Simulation summary

- Hf2TiSiO8 (P2): PET-OMat-S (machine-learned potential) (remark: doubtful: the cell and its end members may not have kept one structure) ΔH_mix relative to HfTiO4 (P2/c) and HfSiO4 (P2/c) -1.471 meV/atom